{"compound": "Ca11Si4O18S", "space_group": "I4/mmm", "method": "r²SCAN", "computed Kane energy of the transition across the least direct gap [eV]": 0.18}
{"compound": "Pd2SBr2", "space_group": "I41/amd", "method": "r2SCAN+rVV10", "computed Kane energy of the transition across the least direct gap [eV]": 0.06}
{"compound": "Ba2UO2Cl2F4", "space_group": "C2/m", "method": "r²SCAN", "computed Kane energy of the transition across the least direct gap [eV]": 0.00}
{"compound": "CdSb2O6", "space_group": "P-31m", "method": "r²SCAN", "computed Kane energy of the transition across the least direct gap [eV]": 1.74}
{"compound": "tetragonal strontium titanate", "method": "r²SCAN", "computed Kane energy of the transition across the least direct gap [eV]": 0.00}
{"compound": "GaCsSe2-mC16", "space_group": "C2/c", "method": "r2SCAN+rVV10", "computed Kane energy of the transition across the least direct gap [eV]": 0.00}
{"compound": "Rb2OTe", "space_group": "P321", "method": "r²SCAN", "computed Kane energy of the transition across the least direct gap [eV]": 0.37}
{"compound": "Sr3SnTe4", "space_group": "Fmm2", "method": "r2SCAN+rVV10", "computed Kane energy of the transition across the least direct gap [eV]": 3.15}
{"compound": "Zr3Al4Zn3N10", "space_group": "R3m", "system": "gap: HSE06, wavelength: 589, thickness: 500", "method": "r²SCAN", "computed Kane energy of the transition across the least direct gap [eV]": 0.00}
{"compound": "zinc aluminum selenide", "space_group": "Pmm2", "system": "gap: HSE06, wavelength: 589, thickness: 500", "method": "r²SCAN", "computed Kane energy of the transition across the least direct gap [eV]": 0.77}
{"compound": "AlCdSbS", "space_group": "R3m", "method": "r2SCAN+rVV10", "computed Kane energy of the transition across the least direct gap [eV]": 0.76}
{"compound": "ScAsP4", "space_group": "P21/m", "method": "r²SCAN", "computed Kane energy of the transition across the least direct gap [eV]": 0.32}
{"compound": "Ti2RbN3", "space_group": "P-3m1", "system": "gap: HSE06, wavelength: 589, thickness: 500", "method": "r²SCAN", "computed Kane energy of the transition across the least direct gap [eV]": 2.86}
{"compound": "KH4ClF4", "space_group": "C2", "system": "gap: G0W0, wavelength: 157, thickness: 500", "method": "r2SCAN+rVV10", "computed Kane energy of the transition across the least direct gap [eV]": 2.93}
{"compound": "Hg3SiS2F6", "space_group": "P-3m1", "method": "r2SCAN+rVV10", "computed Kane energy of the transition across the least direct gap [eV]": 0.00}
{"compound": "orthorhombic perovskite potassium cadmium fluoride", "method": "r²SCAN", "computed Kane energy of the transition across the least direct gap [eV]": 0.00}
{"compound": "strontium germanate", "space_group": "Pm-3m", "method": "r²SCAN", "computed Kane energy of the transition across the least direct gap [eV]": 5.33, "computed height of the onset of absorption above the band gap [eV]": 0.79}
{"compound": "AuKPo", "space_group": "Pmma", "system": "gap: HSE06, wavelength: 589, thickness: 500", "method": "GGA-PBEsol", "computed Kane energy of the transition across the least direct gap [eV]": 0.00}
{"compound": "Li2GeTe2", "space_group": "Pmn21", "system": "gap: HSE06, wavelength: 1550, thickness: 500", "method": "r2SCAN+rVV10", "computed Kane energy of the transition across the least direct gap [eV]": 4.04}
{"compound": "Ba3Ra5Te8I8", "space_group": "Cm", "system": "gap: HSE06, wavelength: 589, thickness: 500", "method": "r²SCAN", "computed Kane energy of the transition across the least direct gap [eV]": 0.58}
{"compound": "Zn2CaP2", "space_group": "P-3m1", "system": "gap: HSE06, wavelength: 589, thickness: 500", "method": "r²SCAN", "computed Kane energy of the transition across the least direct gap [eV]": 0.00}
{"compound": "Au2PdCl4", "space_group": "I4/m", "method": "r2SCAN+rVV10", "computed Kane energy of the transition across the least direct gap [eV]": 0.15}
{"compound": "K2SiP2", "space_group": "Ibam", "method": "r2SCAN+rVV10", "computed Kane energy of the transition across the least direct gap [eV]": 0.47}
{"compound": "AlSnSbO6", "space_group": "P312", "system": "gap: HSE06, wavelength: 589, thickness: 500", "method": "r²SCAN", "computed Kane energy of the transition across the least direct gap [eV]": 1.51}
{"compound": "Cs3S4I9", "space_group": "P2", "system": "gap: HSE06, wavelength: 589, thickness: 500", "method": "r2SCAN+rVV10", "computed Kane energy of the transition across the least direct gap [eV]": 0.20}
{"compound": "PdHg2F4", "space_group": "Immm", "method": "r²SCAN", "computed Kane energy of the transition across the least direct gap [eV]": 1.65}
{"compound": "CdBaO2", "space_group": "Cmcm", "method": "r²SCAN", "computed Kane energy of the transition across the least direct gap [eV]": 0.00}
{"compound": "Sn2InCl5", "space_group": "P21/c", "system": "gap: HSE06, wavelength: 589, thickness: 500", "method": "r2SCAN+rVV10", "computed Kane energy of the transition across the least direct gap [eV]": 0.00}
{"compound": "tin niobate", "space_group": "R3", "method": "r²SCAN", "computed Kane energy of the transition across the least direct gap [eV]": 0.04}
{"compound": "NbCa3LiN4", "space_group": "P-1", "system": "gap: HSE06, wavelength: 800, thickness: 500", "method": "r²SCAN", "computed Kane energy of the transition across the least direct gap [eV]": 0.53}
{"compound": "Hg3GeF6", "space_group": "R-3", "method": "r²SCAN", "computed Kane energy of the transition across the least direct gap [eV]": 3.27}
{"compound": "SnInF3", "space_group": "P4mm", "system": "gap: HSE06, wavelength: 589, thickness: 500", "method": "r²SCAN", "computed Kane energy of the transition across the least direct gap [eV]": 1.90}